Relaxed structures from a DFT study of Sn on Si's site at the Frank partial of vacancy type in Si (Fd-3m)

They can include metastable forms and reference structures, such as a clean host or a free molecule. Learned potentials proposed many of the starting structures, and made any amorphous part.

The defect in the dipole's cell (Si615Sn, charge -2), relaxed in r2SCAN:
616
Lattice="21.269 -20.057 -2.2998 19.0102 20.057 1.6686 0 0 15.3992" pbc="T T T"
Si 31.873 -7.043 -0.557
Si 34.048 -6.043 -0.584
Si 34.072 -3.657 -0.605
Si 29.594 -3.186 -0.593
Si 36.299 -2.781 -0.621
Si 23.006 -13.389 -0.361
Si 23.042 -11.038 -0.365
Si 29.728 -10.606 -0.446
Si 25.272 -10.174 -0.393
Si 25.307 -7.816 -0.393
Si 20.748 -7.3 -0.356
Si 27.496 -6.818 -0.432
Si 27.52 -4.447 -0.411
Si 22.942 -4.22 -0.357
Si 18.59 -1.134 -0.363
Si 18.449 -17.271 -0.339
Si 20.719 -16.521 -0.347
Si 20.751 -14.172 -0.34
Si 16.19 -13.319 -0.303
Si 16.206 -10.957 -0.294
Si 18.49 -10.34 -0.329
Si 18.507 -8.021 -0.336
Si 14.022 -6.88 -0.293
Si 20.738 -4.992 -0.349
Si 14.037 -4.546 -0.329
Si 16.343 -4.168 -0.343
Si 22.757 -1.94 -0.285
Si 11.762 -9.713 -0.195
Si 11.732 -7.327 -0.164
Si 24.865 -1.115 -0.211
Si 7.359 -6.056 -0.084
Si 24.833 1.154 -0.117
Si 7.394 -3.64 -0.044
Si 9.662 -2.89 -0.049
Si 2.825 -0.385 0.041
Si 27.112 1.394 0.042
Si 7.308 0.433 0.128
Si 9.544 -0.353 0.241
Si 30.733 0.353 1.097
Si 32.978 -0.424 1.191
Si 30.756 -3.901 1.332
Si 32.926 -2.859 1.307
Si 13.173 -1.366 1.275
Si 39.726 -0.378 1.309
Si 37.488 0.403 1.289
Si 30.736 -6.322 1.376
Si 15.45 -1.134 1.434
Si 30.618 2.911 1.369
Si 32.89 3.658 1.365
Si 32.924 6.078 1.406
Si 26.376 -13.268 1.538
Si 26.414 -10.894 1.527
Si 28.59 -9.891 1.487
Si 28.637 -7.505 1.482
Si 24.143 -7.146 1.54
Si 26.327 -3.867 1.535
Si 15.418 1.132 1.529
Si 28.547 7.372 1.499
Si 28.52 9.752 1.524
Si 21.867 -17.287 1.575
Si 24.123 -16.493 1.568
Si 17.325 -14.121 1.613
Si 24.149 -14.132 1.561
Si 19.603 -13.421 1.589
Si 19.634 -11.082 1.591
Si 21.891 -10.319 1.565
Si 15.113 -10.095 1.638
Si 21.912 -7.986 1.564
Si 15.111 -7.751 1.626
Si 17.402 -7.242 1.592
Si 17.421 -4.944 1.582
Si 24.137 -4.817 1.559
Si 19.641 -4.228 1.578
Si 12.966 -3.654 1.594
Si 19.605 -1.921 1.57
Si 21.749 -1.152 1.634
Si 17.526 1.955 1.605
Si 26.261 6.904 1.616
Si 21.796 10.357 1.649
Si 24.078 10.976 1.615
Si 24.095 13.338 1.623
Si 12.839 -10.648 1.711
Si 26.078 -1.576 1.715
Si 21.691 1.149 1.684
Si 17.342 4.235 1.679
Si 23.937 4.186 1.666
Si 12.755 4.434 1.737
Si 26.242 4.57 1.653
Si 19.545 5.008 1.671
Si 19.536 7.315 1.676
Si 14.976 7.821 1.713
Si 21.778 8.039 1.656
Si 15.016 10.179 1.715
Si 17.245 11.05 1.686
Si 17.283 13.402 1.681
Si 19.538 14.188 1.661
Si 19.571 16.538 1.666
Si 21.842 17.289 1.659
Si 8.414 -6.997 1.826
Si 10.66 -6.372 1.786
Si 10.662 -3.954 1.834
Si 23.833 1.914 1.788
Si 12.787 6.812 1.753
Si 10.562 10.612 1.767
Si 3.98 -3.556 1.909
Si 6.249 -2.807 1.897
Si 3.995 2.793 1.943
Si 10.684 3.147 1.929
Si 6.227 3.649 1.934
Si 6.245 6.04 1.91
Si 8.415 7.049 1.877
Si 6.195 -0.396 2.028
Si 27.69 0.135 2.021
Si 3.961 0.403 1.978
Si 10.559 0.681 2.223
Si 29.726 -0.666 2.961
Si 12.599 -0.117 3.142
Si 34.093 0.409 3.141
Si 34.062 -3.64 3.236
Si 29.602 -3.139 3.242
Si 36.294 -2.779 3.226
Si 36.332 -0.387 3.19
Si 31.878 -7.05 3.297
Si 34.045 -6.032 3.262
Si 34.036 2.823 3.272
Si 36.306 3.573 3.261
Si 29.619 3.975 3.338
Si 31.868 7.021 3.348
Si 29.729 -10.608 3.405
Si 27.499 -6.805 3.417
Si 27.528 -4.426 3.434
Si 16.447 -1.899 3.379
Si 29.622 6.395 3.388
Si 18.445 -17.272 3.51
Si 20.717 -16.522 3.502
Si 20.749 -14.173 3.509
Si 23.005 -13.388 3.489
Si 16.188 -13.32 3.547
Si 23.042 -11.037 3.485
Si 18.489 -10.341 3.521
Si 25.273 -10.17 3.456
Si 18.505 -8.022 3.514
Si 25.31 -7.811 3.457
Si 20.747 -7.301 3.494
Si 20.736 -4.993 3.5
Si 14.036 -4.548 3.52
Si 16.342 -4.169 3.506
Si 22.939 -4.221 3.493
Si 18.588 -1.134 3.483
Si 18.531 1.167 3.534
Si 14.211 1.591 3.45
Si 25.17 7.771 3.546
Si 25.17 10.115 3.533
Si 27.443 10.675 3.465
Si 16.205 -10.958 3.555
Si 14.02 -6.882 3.556
Si 22.756 -1.941 3.562
Si 24.865 -1.12 3.633
Si 20.673 1.936 3.597
Si 27.315 3.672 3.577
Si 13.955 3.878 3.638
Si 20.64 4.243 3.593
Si 16.145 4.829 3.614
Si 22.859 4.961 3.589
Si 16.142 7.157 3.63
Si 22.88 7.26 3.578
Si 18.372 7.999 3.606
Si 18.396 10.332 3.606
Si 13.876 10.898 3.648
Si 20.651 11.098 3.58
Si 13.917 13.271 3.638
Si 20.683 13.437 3.581
Si 16.141 14.145 3.611
Si 22.96 14.138 3.557
Si 16.17 16.506 3.603
Si 18.425 17.303 3.595
Si 11.761 -9.718 3.654
Si 11.731 -7.331 3.685
Si 24.829 1.147 3.732
Si 11.65 7.508 3.69
Si 11.701 9.894 3.686
Si 7.359 -6.054 3.765
Si 7.393 -3.639 3.805
Si 9.662 -2.889 3.801
Si 9.536 3.892 3.848
Si 9.556 6.317 3.8
Si 2.829 -0.385 3.894
Si 0.587 0.394 3.872
Si 27.107 1.381 3.888
Si 7.362 2.864 3.862
Si 7.31 0.433 3.978
Si 9.545 -0.352 4.09
Si 30.748 0.369 4.921
Si 32.983 -0.42 5.044
Si 13.175 -1.366 5.125
Si 37.465 0.401 5.128
Si 30.734 -6.313 5.219
Si 30.752 -3.886 5.17
Si 32.926 -2.855 5.158
Si 39.712 -0.377 5.152
Si 30.622 2.907 5.219
Si 32.891 3.656 5.215
Si 28.59 -9.888 5.335
Si 28.637 -7.501 5.329
Si 15.452 -1.134 5.284
Si 32.924 6.075 5.256
Si 28.551 7.351 5.337
Si 21.867 -17.287 5.424
Si 24.122 -16.493 5.417
Si 24.149 -14.132 5.41
Si 19.602 -13.422 5.438
Si 26.376 -13.267 5.387
Si 19.634 -11.083 5.44
Si 26.414 -10.893 5.376
Si 21.89 -10.319 5.414
Si 21.911 -7.986 5.414
Si 17.401 -7.243 5.442
Si 24.142 -7.146 5.389
Si 17.42 -4.945 5.432
Si 24.136 -4.817 5.407
Si 19.639 -4.228 5.428
Si 26.327 -3.868 5.382
Si 12.966 -3.654 5.443
Si 19.6 -1.921 5.416
Si 15.42 1.132 5.38
Si 28.522 9.739 5.368
Si 17.324 -14.121 5.463
Si 15.112 -10.096 5.488
Si 15.111 -7.751 5.475
Si 21.742 -1.152 5.478
Si 21.684 1.149 5.531
Si 17.528 1.954 5.457
Si 17.342 4.234 5.529
Si 23.938 4.185 5.512
Si 26.244 4.566 5.499
Si 19.545 5.007 5.522
Si 26.261 6.9 5.464
Si 19.536 7.315 5.526
Si 21.777 8.038 5.506
Si 21.796 10.357 5.499
Si 17.245 11.049 5.536
Si 24.078 10.976 5.466
Si 24.096 13.338 5.473
Si 17.284 13.401 5.532
Si 19.538 14.188 5.511
Si 19.572 16.537 5.517
Si 21.842 17.288 5.509
Si 12.838 -10.649 5.561
Si 10.66 -6.372 5.635
Si 26.07 -1.58 5.564
Si 23.824 1.914 5.63
Si 12.755 4.434 5.587
Si 12.788 6.811 5.602
Si 14.976 7.819 5.563
Si 15.017 10.178 5.566
Si 10.564 10.607 5.619
Si 8.414 -6.998 5.671
Si 10.662 -3.955 5.684
Si 6.25 -2.807 5.748
Si 8.415 7.048 5.728
Si 3.981 -3.557 5.758
Si 3.966 0.403 5.828
Si 3.996 2.793 5.793
Si 10.683 3.146 5.779
Si 6.227 3.649 5.784
Si 6.245 6.04 5.76
Si 6.199 -0.396 5.878
Si 27.682 0.13 5.865
Si 10.558 0.68 6.073
Si 29.728 -0.667 6.771
Si 36.331 -0.387 7.042
Si 12.599 -0.117 6.992
Si 34.092 0.408 7
Si 31.879 -7.053 7.137
Si 34.045 -6.034 7.11
Si 34.062 -3.641 7.085
Si 29.603 -3.139 7.085
Si 36.294 -2.779 7.076
Si 34.036 2.823 7.124
Si 36.305 3.573 7.111
Si 16.449 -1.898 7.23
Si 29.62 3.972 7.188
Si 29.622 6.393 7.236
Si 31.867 7.019 7.198
Si 23.006 -13.388 7.338
Si 23.043 -11.036 7.334
Si 29.728 -10.608 7.252
Si 25.273 -10.17 7.305
Si 25.31 -7.81 7.305
Si 20.746 -7.301 7.343
Si 27.499 -6.805 7.266
Si 20.735 -4.994 7.349
Si 27.529 -4.425 7.281
Si 22.937 -4.222 7.34
Si 18.591 -1.134 7.334
Si 14.211 1.591 7.3
Si 27.443 10.674 7.307
Si 18.448 -17.271 7.36
Si 20.719 -16.521 7.352
Si 20.751 -14.172 7.358
Si 16.188 -13.32 7.397
Si 16.205 -10.958 7.405
Si 18.489 -10.341 7.37
Si 18.505 -8.022 7.363
Si 14.021 -6.88 7.405
Si 14.036 -4.547 7.37
Si 16.343 -4.168 7.356
Si 22.74 -1.943 7.407
Si 18.535 1.167 7.386
Si 27.314 3.672 7.425
Si 20.642 4.242 7.443
Si 22.861 4.959 7.438
Si 22.881 7.258 7.427
Si 25.171 7.768 7.395
Si 25.171 10.113 7.382
Si 20.652 11.098 7.43
Si 20.684 13.437 7.431
Si 22.961 14.138 7.406
Si 18.422 17.304 7.444
Si 11.761 -9.715 7.502
Si 11.732 -7.329 7.534
Si 24.844 -1.119 7.473
Si 20.679 1.935 7.451
Si 13.954 3.878 7.488
Si 16.146 4.827 7.464
Si 16.143 7.156 7.48
Si 11.652 7.504 7.54
Si 18.373 7.998 7.456
Si 11.704 9.889 7.535
Si 18.396 10.332 7.456
Si 13.876 10.901 7.495
Si 13.915 13.276 7.483
Si 16.14 14.146 7.459
Si 16.167 16.508 7.451
Si 7.36 -6.057 7.614
Si 24.816 1.148 7.574
Si 7.394 -3.641 7.655
Si 9.662 -2.89 7.651
Si 2.829 -0.385 7.738
Si 0.587 0.394 7.712
Si 27.091 1.383 7.72
Si 7.362 2.864 7.712
Si 9.536 3.891 7.698
Si 9.556 6.315 7.651
Si 7.31 0.432 7.829
Si 9.545 -0.353 7.941
Si 30.734 0.355 8.743
Si 32.976 -0.427 8.9
Si 30.756 -3.905 9.008
Si 32.926 -2.862 9.009
Si 13.175 -1.366 8.975
Si 39.725 -0.377 8.996
Si 37.487 0.403 8.967
Si 30.738 -6.325 9.061
Si 15.453 -1.134 9.134
Si 30.619 2.906 9.072
Si 32.89 3.656 9.066
Si 32.923 6.075 9.107
Si 26.375 -13.268 9.236
Si 26.414 -10.894 9.224
Si 28.59 -9.891 9.183
Si 28.638 -7.505 9.176
Si 24.141 -7.147 9.237
Si 26.323 -3.868 9.227
Si 15.419 1.132 9.23
Si 28.547 7.37 9.176
Si 28.519 9.751 9.213
Si 21.867 -17.287 9.274
Si 24.122 -16.493 9.267
Si 17.327 -14.118 9.312
Si 24.149 -14.132 9.26
Si 19.605 -13.421 9.287
Si 19.635 -11.081 9.289
Si 21.891 -10.319 9.263
Si 15.115 -10.09 9.337
Si 21.911 -7.986 9.263
Si 15.113 -7.747 9.325
Si 17.403 -7.24 9.292
Si 17.422 -4.942 9.282
Si 24.134 -4.818 9.255
Si 19.642 -4.227 9.278
Si 12.966 -3.654 9.293
Si 19.604 -1.92 9.269
Si 21.747 -1.152 9.334
Si 17.528 1.954 9.306
Si 26.262 6.899 9.314
Si 21.796 10.356 9.349
Si 24.079 10.976 9.314
Si 24.096 13.338 9.323
Si 12.841 -10.642 9.409
Si 26.035 -1.584 9.406
Si 21.694 1.149 9.386
Si 17.343 4.234 9.379
Si 23.941 4.182 9.363
Si 12.755 4.433 9.437
Si 26.247 4.563 9.35
Si 19.546 5.007 9.371
Si 19.537 7.315 9.376
Si 14.976 7.82 9.412
Si 21.778 8.037 9.355
Si 15.017 10.178 9.414
Si 17.245 11.049 9.385
Si 17.284 13.401 9.38
Si 19.538 14.188 9.36
Si 19.572 16.537 9.365
Si 21.842 17.289 9.358
Si 8.415 -6.999 9.523
Si 10.66 -6.372 9.485
Si 10.662 -3.955 9.534
Si 23.839 1.911 9.49
Si 12.788 6.811 9.453
Si 10.565 10.606 9.464
Si 3.981 -3.557 9.608
Si 6.249 -2.808 9.597
Si 3.995 2.793 9.642
Si 10.684 3.146 9.629
Si 6.227 3.649 9.633
Si 6.245 6.04 9.609
Si 8.415 7.048 9.576
Si 6.195 -0.396 9.727
Si 27.632 0.129 9.689
Si 3.961 0.402 9.677
Si 10.559 0.68 9.923
Si 29.644 -0.749 10.505
Si 12.599 -0.117 10.841
Si 34.129 0.407 10.833
Si 34.071 -3.654 10.929
Si 29.588 -3.181 10.915
Si 36.299 -2.779 10.922
Si 36.358 -0.386 10.875
Si 31.876 -7.047 10.991
Si 34.048 -6.041 10.957
Si 34.036 2.825 10.976
Si 36.306 3.574 10.961
Si 29.609 4.028 11.017
Si 31.869 7.029 11.046
Si 29.728 -10.607 11.103
Si 27.496 -6.815 11.113
Si 27.516 -4.442 11.127
Si 16.449 -1.898 11.081
Si 29.614 6.429 11.075
Si 18.447 -17.272 11.21
Si 20.718 -16.521 11.202
Si 20.75 -14.172 11.208
Si 23.005 -13.389 11.188
Si 16.203 -13.302 11.246
Si 23.042 -11.037 11.184
Si 18.496 -10.333 11.22
Si 25.272 -10.173 11.155
Si 18.51 -8.016 11.213
Si 25.307 -7.815 11.155
Si 20.75 -7.297 11.193
Si 20.739 -4.991 11.2
Si 14.037 -4.547 11.22
Si 16.343 -4.168 11.206
Si 22.942 -4.22 11.192
Si 18.591 -1.134 11.186
Si 18.534 1.167 11.235
Si 14.211 1.591 11.15
Si 25.172 7.77 11.243
Si 25.171 10.115 11.231
Si 27.444 10.673 11.159
Si 16.214 -10.944 11.254
Si 14.022 -6.88 11.256
Si 22.746 -1.941 11.266
Si 24.853 -1.12 11.338
Si 20.677 1.936 11.3
Si 27.317 3.664 11.276
Si 13.955 3.878 11.338
Si 20.642 4.242 11.293
Si 16.146 4.828 11.314
Si 22.861 4.959 11.287
Si 16.143 7.157 11.329
Si 22.882 7.258 11.277
Si 18.373 7.999 11.306
Si 18.396 10.332 11.305
Si 13.876 10.899 11.343
Si 20.652 11.098 11.279
Si 13.917 13.272 11.33
Si 20.683 13.437 11.281
Si 16.141 14.145 11.308
Si 22.961 14.138 11.256
Si 16.17 16.507 11.299
Si 18.425 17.303 11.292
Si 11.762 -9.714 11.353
Si 11.732 -7.328 11.385
Si 24.843 1.148 11.436
Si 11.651 7.507 11.39
Si 11.702 9.893 11.385
Si 7.36 -6.056 11.464
Si 7.394 -3.64 11.505
Si 9.662 -2.89 11.501
Si 9.535 3.891 11.548
Si 9.556 6.316 11.5
Si 2.825 -0.385 11.591
Si 0.582 0.394 11.566
Si 27.127 1.366 11.59
Si 7.362 2.864 11.562
Si 7.309 0.432 11.678
Si 9.544 -0.353 11.79
Sn 30.737 0.419 12.597
Si 13.175 -1.366 12.825
Si 33.14 -0.483 12.76
Si 37.472 0.401 12.827
Si 30.734 -6.307 12.915
Si 30.748 -3.876 12.867
Si 32.95 -2.888 12.861
Si 39.715 -0.376 12.852
Si 30.615 3.098 12.94
Si 32.911 3.699 12.919
Si 28.59 -9.888 13.034
Si 28.638 -7.501 13.027
Si 15.452 -1.134 12.984
Si 32.942 6.105 12.957
Si 28.548 7.365 13.037
Si 21.867 -17.287 13.124
Si 24.122 -16.493 13.117
Si 24.149 -14.132 13.11
Si 19.606 -13.42 13.139
Si 26.376 -13.268 13.086
Si 19.636 -11.081 13.14
Si 26.414 -10.893 13.075
Si 21.892 -10.319 13.114
Si 21.912 -7.986 13.114
Si 17.404 -7.24 13.142
Si 24.142 -7.148 13.089
Si 17.423 -4.942 13.132
Si 24.137 -4.819 13.107
Si 19.642 -4.226 13.128
Si 26.33 -3.876 13.084
Si 12.966 -3.654 13.143
Si 19.603 -1.92 13.122
Si 15.419 1.132 13.08
Si 28.521 9.748 13.068
Si 17.328 -14.117 13.163
Si 15.117 -10.089 13.188
Si 15.114 -7.746 13.176
Si 21.745 -1.152 13.187
Si 21.692 1.15 13.233
Si 17.528 1.955 13.156
Si 17.343 4.235 13.229
Si 23.939 4.185 13.213
Si 26.244 4.568 13.194
Si 19.546 5.008 13.221
Si 26.261 6.903 13.162
Si 19.537 7.315 13.226
Si 21.778 8.038 13.205
Si 21.796 10.357 13.199
Si 17.245 11.05 13.235
Si 24.079 10.976 13.164
Si 24.096 13.338 13.173
Si 17.283 13.402 13.23
Si 19.538 14.188 13.21
Si 19.571 16.538 13.215
Si 21.842 17.289 13.208
Si 12.842 -10.638 13.261
Si 10.66 -6.372 13.335
Si 26.063 -1.59 13.264
Si 23.836 1.914 13.335
Si 12.755 4.434 13.287
Si 12.787 6.812 13.302
Si 14.975 7.82 13.262
Si 15.016 10.179 13.264
Si 10.563 10.609 13.316
Si 8.415 -6.998 13.373
Si 10.662 -3.954 13.384
Si 6.249 -2.808 13.447
Si 8.415 7.048 13.426
Si 3.98 -3.556 13.458
Si 3.961 0.402 13.527
Si 3.995 2.793 13.492
Si 10.683 3.146 13.479
Si 6.227 3.649 13.483
Si 6.245 6.04 13.459
Si 6.196 -0.396 13.577
Si 27.675 0.108 13.598
Si 10.557 0.68 13.772
Si 29.641 -0.755 14.626
Si 12.598 -0.117 14.691
Si 34.138 0.41 14.717
Si 36.361 -0.388 14.758
Si 34.04 2.828 14.823
Si 36.309 3.576 14.81
Si 16.448 -1.898 14.931
Si 29.606 4.036 14.92
Si 31.873 7.034 14.9
Si 14.209 1.591 14.999
Si 29.618 6.435 14.953
Si 27.444 10.673 15.012
Si 18.534 1.167 15.085
Si 20.678 1.936 15.149
Si 27.308 3.685 15.127
Si 20.641 4.243 15.143
Si 22.861 4.96 15.138
Si 22.881 7.259 15.127
Si 25.171 7.77 15.094
Si 25.171 10.114 15.082
Si 20.651 11.098 15.129
Si 20.683 13.437 15.13
Si 22.96 14.138 15.106
Si 18.423 17.304 15.143
Si 13.954 3.878 15.187
Si 16.145 4.829 15.164
Si 16.142 7.157 15.179
Si 11.651 7.507 15.24
Si 18.372 7.999 15.155
Si 11.701 9.894 15.235
Si 18.396 10.332 15.155
Si 13.876 10.9 15.195
Si 13.915 13.273 15.183
Si 16.139 14.146 15.159
Si 16.168 16.508 15.15
Si 9.556 6.316 15.35
Si 0.582 0.394 15.416
Si 7.362 2.864 15.411
Si 9.536 3.892 15.398
